First-principles data

Crystal  Symmetry  Method  Result
Ir₅Hf₃B₂  P4/mbm  GGA-PBE  crystal density 17.23 g/cm³; decomposition energy ΔEd (compound minus competing phases) 89 meV per atom; E_coh per atom 7.65 eV per atom; total DOS at the Fermi energy 0.29 per eV per atom
Na2LiAs  P63/mmc  r²SCAN  crystal density 2.47 g/cm³; decomposition energy ΔEd (compound minus competing phases) -4 meV per atom; E_coh per atom 2.30 eV per atom
Co7Ni  R-3m  r²SCAN  crystal density 9.16 g/cm³; decomposition energy ΔEd (compound minus competing phases) 15 meV per atom; E_coh per atom 4.71 eV per atom; total DOS at the Fermi energy 0.73 per eV per atom
Cu₅O₂Cl₆  P1̄  r2SCAN+rVV10  crystal density 3.87 g/cm³; decomposition energy ΔEd (compound minus competing phases) 68 meV per atom; E_coh per atom 3.37 eV per atom